## gas-phase dissociative ionization e⁻ + SiCl2(py) → SiCl(py) + Cl⁺ + 2 e⁻, py: pyridine
ωB97M-V//ωB97X-D3(BJ) results
remark: not checked against measurements
E_th (thermochemical, 0 K): 17.17 eV

## hydroxylated m-ZrO₂(-111) with 4.5 bridging OH/nm², reaction C4H9O2* + H2 → C4H10O2 + H* at a full inhibitor layer of butanal (bound by butanal + H* → C4H9O*; 3.0 per nm²), cell footprint 1.33 nm², gas pressure set to 10 Pa
transition-state theory on ωB97M-V//r²SCAN+rVV10 results
remark: r2SCAN+rVV10 missed its lab check on layers' densities and losses; the reference surface relaxed to a lower form
Arrhenius activation energy of the reaction from the adsorbed state at 250 °C: 1.40 eV
base-10 logarithm of the unimolecular rate constant from the adsorbed state in s⁻¹ at 250 °C: -2.7
common logarithm of the rate coefficient for the reverse process (per second) at 250 °C: 11.2
Arrhenius activation energy for desorption of the gaseous product at 250 °C: 1.49 eV
log10 of the desorption rate constant of the gaseous product in s⁻¹ at 250 °C: 4.0
log10 of the reaction probability per surface collision at 250 °C: -23.0

## RuTi [Pm-3m], Al incorporated on the Ti sublattice (Al_{Ti}), Δμ_i ≤ 0 and vacancy E_f ≥ 0 as the only bounds on the rich limits, no limits from other compounds
r²SCAN results
remark: not checked against measurements
defect formation energy of dissolved Al, Ru-rich chemical potentials, bulk Al reference: -2.09 eV
defect formation energy of dissolved Al, Ti-rich chemical potentials, bulk Al reference: -0.40 eV

## low-density a-InGaZnO₄ model with ρ = 4.75 g·cm⁻³, O atom (bonded to 2 In and 1 Zn; 2.64 Å from the defect) at interstitial H (charge -1; as H on metal; nearest metals In at 1.9 Å, In at 2.1 Å, In at 2.8 Å, In at 2.8 Å and Zn at 2.9 Å)
HSE06 on r²SCAN geometries results
remark: such values missed their lab check; a learned potential made the glass; the structure isn't a minimum in HSE06; usually not the lowest form at this charge
¹⁷O quadrupole coupling constant (C_Q): 4.81 MHz

## InSb [F-43m], in tension along [100], other stresses relaxed
r²SCAN results
tensile Cauchy stress σ at a strain of 1%: 0.41 GPa
tensile Cauchy stress σ at a strain of 2.5%: 1.06 GPa
tensile Cauchy stress σ at a strain of 5%: 2.19 GPa
tensile Cauchy stress σ at a strain of 7.5%: 3.39 GPa
tensile Cauchy stress σ at a strain of 10%: 4.58 GPa
tensile Cauchy stress σ at a strain of 12.5%: 5.78 GPa

## SiH2N(C(CH3)(NCH3))(CH3) adsorbed on Ru/Si-terminated CsCl-type RuSi(110)
RPBE//rev-vdW-DF2 results
remark: the same calculation in rev-vdW-DF2 missed its lab check
ΔE_f [CH₄(g)/NH₃(g)/SiH₄(g)/H₂(g) reference]: 4.40 eV

## 2H-aluminium nitride, interstitial Ni atom (Niᵢ), orientation-averaged, defect charge +2, spin moment 2 μ_B, concentration 1·10²⁰ cm⁻³, neglecting scattering by free electrons and holes
HSE06 (partly with r²SCAN force constants) + T-matrix and Boltzmann transport results
remark: the same calculation in r2SCAN missed its lab check on dopants that give free carriers; the defect's scattering is probably a little low; leaves out scattering by the defect's spin or reorientation
κ_L (300 K, boundary MFP 20 nm): 26.7 W m⁻¹ K⁻¹
κ_L (300 K, boundary MFP 100 nm): 53.5 W m⁻¹ K⁻¹
κ_L (300 K, boundary MFP 1000 nm): 92.3 W m⁻¹ K⁻¹

## NH₂/NH-terminated β-Si₃N₄(0001) (6.0 and 6.0 nm⁻², respectively), etch step ClF3(g) → ClF2 (near the surface, with no covalent bond to it) + F (on its neighbour N), with none of the surface's bonds parted, where the ClF2 is held as an anion (the first reaction of ClF3 near the Si-N back bond of (*N)SiF3; once the site has reacted with 2 HF; the site also has a dative bond to *NH2), surface unit cell of 1.50 nm²
r²SCAN+rVV10 results
Bader charge on the reacting N atom in the transition state: -1.97 e
Bader charge on the reacting Cl atom in the transition state: 0.85 e
Bader charge on the reacting F atom in the transition state: -0.38 e

## gaseous NbOF2⁻, singlet, anion of: difluorooxoniobium
ωB97X-D3(BJ) results
net atomic charge of niobium in the Hirshfeld scheme: 0.26 e
net atomic charge of oxygen in the Hirshfeld scheme: -0.54 e
Hirshfeld charge on each F atom: -0.36 e

## unpassivated (010)-oriented NiSi (Pnma axes, with b the smallest lattice constant), HfCl4 adsorbed on a full inhibitor layer of (dimethylamino)trimethylsilane (bound by SiMe3(NMe2) → SiC5H14N* + ½ H2; 0.9 per nm²), 1.13 nm² surface unit cell
transition-state theory on optB88-vdW//r²SCAN+rVV10 results
remark: not checked against measurements; the slab has a lower form; with estimated vibrations
Arrhenius activation energy for molecular desorption (250 °C): 1.42 eV
log10 of the first-order rate constant for molecular desorption in s⁻¹ at 150 °C: 1.1
log10 of the first-order rate constant for molecular desorption in s⁻¹ at 250 °C: 4.3
log10 of the first-order rate constant for molecular desorption in s⁻¹ at 350 °C: 6.5

## the gas-phase oxidative addition Rh(CH2CHCH2)(CO) + CH3CH2I → Rh(CH2CHCH2)(C2H5)I(CO)
ωB97M-V//ωB97X-D3(BJ) results
Eckart tunnelling correction κ for the highest-energy TS at 100 °C: 1
Eckart tunnelling correction κ for the highest-energy TS at 200 °C: 1
Eckart tunnelling correction κ for the highest-energy TS at 300 °C: 1
Eckart tunnelling correction κ for the highest-energy TS at 400 °C: 1

## elementary step CHC* + * → CH* + C* on Co(0001)
r²SCAN+rVV10//rev-vdW-DF2 results
remark: the same calculation in rev-vdW-DF2 missed its lab check; its magnetic state may differ from rev-vdW-DF2's
activation energy (E_a) relative to the adsorbed reactant state: 1.84 eV

## reaction Ti(N(CH3)2)3(NH3)(Cp)* → Ti(N(CH3)2)2(NH3)(Cp)* + N(CH3)2* on N/Ti-terminated TiN(100)
r²SCAN+rVV10//rev-vdW-DF2 results
remark: this method puts whole depositions too far uphill
reaction energy relative to isolated adsorbed species, without coadsorbate interactions: -0.36 eV

## In-Ga-Zn oxide (amorphous, 2:2:1 metal atomic ratio), O atom (bonded to 1 In and 2 Ga; 3.35 Å from the defect) at interstitial H (charge +1; as a hydroxyl; nearest metals Ga at 2.3 Å, Zn at 2.6 Å, Ga at 2.9 Å, In at 3.1 Å and Ga at 3.2 Å)
r²SCAN results
remark: not checked against measurements; a learned potential made the glass; includes a lasting rearrangement of the glass; without the cell's charged background, about 0.2 eV higher per unit of positive charge; with the core hole its sign may differ
initial-state ΔBE(O 1s) vs. the O mean in the defect-free film: 0.12 eV
defect-induced initial-state shift in the O 1s binding energy of the same atom: 0.24 eV

## wurtzite beryllium monoxide [P6₃mc], vacancy on the O sublattice (V_{O}), charge 0, atom: Be with 3 O at 1.65 to 1.66 Å, 1.6 Å from the defect
HSE06 ΔSCF on r²SCAN geometries results
remark: such values missed their lab check, which had only other elements
ΔE_B(Be 1s) relative to the perfect crystal: -0.48 eV

## an isolated pair of neutral S and Re atoms, lowest electronic state found, head-on collision, by centre-of-mass energy
scalar-relativistic PBE0 results
remark: not checked against measurements; lacks spin-orbit coupling, which matters here
closest-approach distance at 1 eV: 1.661 angstrom
closest-approach distance at 3 eV: 1.604 angstrom
closest-approach distance at 10 eV: 1.476 angstrom
closest-approach distance at 30 eV: 1.295 angstrom
closest-approach distance at 100 eV: 1.047 angstrom